Computed values

crystal	symmetry	case	functional	remark	result
peroxide defect (q = +2) formed by hole self-trapping in amorphous In-Zn oxide with In:Zn = 2:1	-	Fermi level at the conduction band minimum, against the perfect film	DD-PBE0	a learned potential made the glass; not checked against measurements, and a related check on crystals missed	standard deviation over sites at the top of the valence band of the formation energy (charge +2) 0.22 eV
CH3C(CH)O* on Ir(211)	-	-	rev-vdW-DF2	-	adsorbate net charge from Bader charge analysis -0.39 e; adsorption-induced work function change at a coverage of one adsorbate per 1.09 nm² -0.78 eV; highest harmonic wavenumber of the adsorbate 3058 cm^-1
decomposition of surface-bound CH2NH to surface-bound CHNH and hydrogen adatom on Pt(111)	-	-	optB88-vdW//rev-vdW-DF2	not checked against measurements	energy of reaction with all species adsorbed separately -0.16 eV
a-InGaZnO (In:Ga:Zn = 4:2:3)	-	Ga atom (bonded to 4 O; 2.52 Å from the defect) at interstitial H (charge -1; as H on metal; nearest metals Zn at 1.7 Å, In at 2.0 Å, Ga at 2.5 Å, Zn at 3.0 Å and In at 3.1 Å)	DFT-r2SCAN	not checked against measurements; a learned potential made the glass; usually not the lowest form at this charge; includes a lasting rearrangement of the glass; without the cell's charged background, about 0.2 eV higher per unit of positive charge; with the core hole its sign may differ	initial-state Ga 1s core-level shift (CLS) from the mean Ga binding energy in the defect-free film 0.12 eV; initial-state ΔBE(Ga 1s) vs. the same atom without the defect -0.17 eV
TiCl4 + HI → TiCl3I + HCl (gas-phase protonolysis)	-	-	transition-state theory with Eckart tunneling on ωB97M-V//ωB97X-D3(BJ)	this method missed its lab check on rates	log10 of the high-pressure-limit rate constant (cm³ molecule⁻¹ s⁻¹) at 100 °C -23.1; log10 of the high-pressure-limit rate constant (cm³ molecule⁻¹ s⁻¹) at 200 °C -20.8; log10 of the high-pressure-limit rate constant (cm³ molecule⁻¹ s⁻¹) at 300 °C -19.3; log10 of the high-pressure-limit rate constant (cm³ molecule⁻¹ s⁻¹) at 400 °C -18.2
clean copper (111) surface	-	reaction Ru(dmbd)(CO)3 → Ru(CO)3* + dmbd* (Ru(dmbd)(CO)3 = tricarbonyl(2,3-dimethylbutadiene)ruthenium) at a full inhibitor layer of ethanol (bound by EtOH → C2H5O* + ½ H2; 4.7 per nm²), less one molecule per cell,, 1.48 nm² cell	r²SCAN+rVV10	not checked against measurements; from a constrained structure, not a true saddle; the inhibitors move aside, over an unknown barrier	transition-state energy relative to the separated reactants -0.42 eV; activation barrier relative to the adsorbed state 0.31 eV
amorphous InGaO_x (In/Ga = 1/1)	-	O atom (bonded to 2 In and 1 Ga; 2.47 Å from the defect) at interstitial H (charge -1; as H on metal; nearest metals Ga at 1.8 Å, In at 2.0 Å, In at 2.7 Å, In at 3.1 Å and In at 3.4 Å)	HSE06 on r²SCAN geometries	such values missed their lab check; a learned potential made the glass; usually not the lowest form at this charge; includes a lasting rearrangement of the glass	¹⁷O C_Q 4.98 MHz
a-InGaZnO4 cooled at a rate of 3 × 10¹² K/s	-	In atom (with a share of the trapped electrons; neighbours O at 2.19, 2.31, 2.32 and 2.33 Å; nearest metal In at 2.95 Å; 4.58 Å from the defect) at interstitial H (charge -1; as a hydroxyl; nearest metals In at 2.5 Å, Zn at 2.6 Å, In at 2.6 Å, Ga at 2.8 Å and Zn at 2.8 Å)	DFT-r2SCAN	a learned potential made the glass; it may ionize in a larger cell; metals trap two of the electrons, and in HSE06 such forms are almost never as stable as charge +1	increase in s-electron count within the atomic sphere relative to the same atom without the defect 0.21
bare Ge(100) in the p(2×2) buckled-dimer reconstruction	-	surface Ge atom (bonded to 2 Ge, and to O of the adsorbate; 0.8 Å below the adsorbate-free surface's top heavy atom) beside reacted N2O (split into N2 (with no bond to the surface) and O (on Ge)), coverage 0.78 per nm²	r²SCAN on r²SCAN+rVV10 geometries	other products may be lower	initial-state Bader charge of Ge (no core hole) 0.74 e
the Σ3 (22-1)/(001)[1-10] asymmetric tilt grain boundary in diamond-cubic Si	-	-	DFT-r2SCAN	not checked against measurements	grain boundary formation energy 0.642 J/m2; grain boundary excess volume per unit area 0.10 Å
two-atom system of uncharged Ti and Os in free space	-	lowest electronic state found, head-on collision, by centre-of-mass energy	scalar-relativistic Hartree-Fock	not checked against measurements	apsis of the collision at 300 eV 0.845 Å; apsis of the collision at 1000 eV 0.630 Å; apsis of the collision at 3000 eV 0.450 Å
rutile TiO2 with 3 Te for Ti in 8 formula units	-	one quasi-random cell, stress-free, space group C2	DD-PBE0 on r²SCAN+rVV10 geometries	not checked against measurements	calculated Eg 2.9 eV
gaseous Sn(tBu)(NMe2)	-	name: (tert-butyl)(dimethylamido)tin	ωB97M-V//ωB97X-D3(BJ)	-	change in cation energy upon geometry optimization from the neutral structure -0.43 eV; energy change of the anion on relaxation from the neutral geometry -0.20 eV
a-InGaZnO (In:Ga:Zn = 1:1:2)	-	In atom (bonded to 5 O at 2.05 to 2.13 Å), defect-free, quenched sample 5	DFT-r2SCAN	such values missed their lab check, which had only other elements; a learned potential made the glass	¹¹⁵In NMR quadrupolar coupling parameter C_Q -188 MHz; asymmetry parameter η of the electric field gradient tensor 0.49
Si dangling bond (backed by one Ge, one O and one Si) with added O near the interface of HfO2/SiO2 on Si0.75Ge0.25(001) strained to Si	-	0.6 Å into the Si0.75Ge0.25 from interface 1, the upper (001) face of Si0.75Ge0.25 against SiO2	DFT-r2SCAN	one site in one model; shallow levels aren't counted; a lower structure may be missing; the passivant also bonds to other atoms; the defect moves or rebonds away from this site	charge state with minimum formation energy at the Si0.75Ge0.25 VBM 1 e; stable charge state for the Fermi level at the Si0.75Ge0.25 conduction band minimum -1 e
4H-SiC	P63mc	interstitial N, net spin 1 μB at charge 0 and 0 μB at charge -1, in a metastable form at charge -1	DFT-r2SCAN	such values missed their lab check	emission bandwidth at 0 K for hole capture by a center of charge -1 0.49 eV
gas-phase reaction AlF3(NCMe) → AlF3 + MeCN	-	NCMe: acetonitrile	a collision-limit estimate on PBE0-D3(BJ)	not checked against measurements	common logarithm of an upper bound on the high-pressure-limit rate constant in s⁻¹ at 200 °C 2.6; common logarithm of an upper bound on the high-pressure-limit rate constant in s⁻¹ at 300 °C 5.1; common logarithm of an upper bound on the high-pressure-limit rate constant in s⁻¹ at 400 °C 6.9
splitting of CHNH2* into NH2* and CH* on Al-terminated γ-TiAl(110)	-	-	optB88-vdW//rev-vdW-DF2	not checked against measurements	energy of reaction with all species adsorbed separately -1.44 eV
2L WS2 (3R, AbA/BcB)	-	under a vertical pressure of 4 GPa, sites lettered from the bottom, anions in capitals	rev-vdW-DF2	not checked against measurements	valence band edge referenced to the upper vacuum level -5.356 eV; conduction band edge with respect to the vacuum level above the slab -4.210 eV
amorphous SiO2 with a methylated surface, used as a model of SiOCH, having 2.8 Si-CH3 and 1.4 OH per square nanometer	-	reaction butanal → C4H8O(CH3)* (in which the surface's Si-C bond parts, with what it took from the surface in brackets), 1.45 nm² cell	r²SCAN+rVV10	one patch of a glass that a learned potential made; the slab may have a lower form	q_Bader of the reacting Si atom at the transition state 3.27 e; q_Bader of the reacting O atom at the transition state -1.36 e
Ru(0001) with one fcc-bound H atom per top-layer Ru atom	-	surface Ru atom (bonded to 2 H and 9 Ru, and to C of the adsorbate; 0.1 Å above the adsorbate-free surface's top heavy atom) beside intact adsorbed 3-hexyne, coverage 0.99 per nm²	r²SCAN ΔSCF on r²SCAN+rVV10 geometries	its lab check passed, but had no case like this; at best metastable, as a reacted form is lower; a bond of the surface opens	Ru 3d5/2 core-electron binding energy (CEBE) from EF on a scale anchored to one measured line 279.94 eV; Ru 3d5/2 BE shift from the substrate signal -0.05 eV; Ru 3d5/2 initial-state shift vs. the substrate line -0.09 eV; Ru 3d5/2 core-level shift from the substrate line (final-state part only) 0.04 eV
a-InGaZnO (In:Ga:Zn = 2:1:1)	-	O atom (bonded to 2 In and 1 Ga at 1.83 to 2.15 Å), defect-free, quenched sample 7	r²SCAN with semicore states	such values missed their lab check; a learned potential made the glass	¹⁷O C_Q 4.59 MHz
(001)-oriented ferroelectric BaTiO3 film (P4mm) sandwiched between short-circuited cobalt-terminated CoAl(001) electrodes	-	16 cation planes thick, ending in TiO2 below and BaO above, CsCl-type CoAl strained to fit the film, abrupt single-domain model, polarized away from the top interface, at the interface that the polarization points toward	r²SCAN+rVV10	not checked against measurements	interfacial Ti–Al contact density (Ti in the film, Al in the electrode) 6.4 per nm²; minimum distance between Ti in the film and Al in the electrode 3.10 Å; avg. contact length, film Ti to electrode Al 3.10 Å
Al(CH3CH(CH2)CH3)(iPr-amd) adsorbed on Al-terminated θ-CuAl2(001)	-	iPr-amd: N,N'-diisopropylacetamidinate	optB88-vdW//rev-vdW-DF2	the same calculation in rev-vdW-DF2 missed its lab check	formation energy (reference phases: Al(s), CH4(g), NH3(g), H2(g)) 6.28 eV